clean (110) surface of tungsten, reaction MoO2Cl2 → MoO2Cl2* (between the inhibitors) at a full inhibitor layer of ethanol (bound by EtOH → C2H5O* + ½ H2; 6.7 per nm²), less one molecule per cell,, A = 1.48 nm², P = 10 Pa by transition-state theory on r²SCAN+rVV10 (remark: not checked against measurements; from a constrained structure, not a true saddle; the adsorbed precursor is ionized, so this holds only at about one per cell; the inhibitors move aside, over an unknown barrier; the reference layer relaxed to a lower form; the top may be a constrained point on the way into the layer; with estimated vibrations) => log10 of the pre-exponential factor for the reaction from the adsorbed state in s⁻¹ at 400 °C 12.0, log10(k/s⁻¹) from the adsorbed state at 400 °C 9.6